We ran DFT-r2SCAN on Sc2NiCu6 (C2/m) and found that its zz component of the Sc electric-field-gradient tensor in its principal axis system is 1.85 ×10²¹ V/m², its η$_{Q}$(Sc) is 0.15, its Sc quadrupolar coupling magnitude is 9.85 MHz, its highest pure quadrupole resonance frequency of scandium is 2.11 MHz, its zz component of the Ni electric-field-gradient tensor in its principal axis system is -6.19 ×10²¹ V/m² and its η$_{Q}$(Ni) is 0.05.
We ran r²SCAN+rVV10 on Pd$_{2}$Sr$_{2}$Ba (#36) and found that its zz component of the Ba electric-field-gradient tensor in its principal axis system is -4.68 ×10²¹ V/m², its η$_{Q}$(Ba) is 0.85, its Ba quadrupolar coupling magnitude is 26.7 MHz and its highest pure quadrupole resonance frequency of barium is 14.9 MHz.
When Fe$_{8}$VHf$_{3}$ (#160) is calculated with DFT-r2SCAN, the zz component of the V electric-field-gradient tensor in its principal axis system is -0.09 ×10²¹ V/m², the η$_{Q}$(V) is 0.00, the V quadrupolar coupling magnitude is 0.114 MHz and the highest pure quadrupole resonance frequency of vanadium is 0.024 MHz.
We ran DFT-r2SCAN on Al$_{2}$ZnPt (#63) and found that its zz component of the Zn electric-field-gradient tensor in its principal axis system is -7.00 ×10²¹ V/m², its η$_{Q}$(Zn) is 0.37, its Zn quadrupolar coupling magnitude is 20.6 MHz, its highest pure quadrupole resonance frequency of zinc is 6.04 MHz, its zz component of the Al electric-field-gradient tensor in its principal axis system is 1.57 ×10²¹ V/m² and its η$_{Q}$(Al) is 0.89.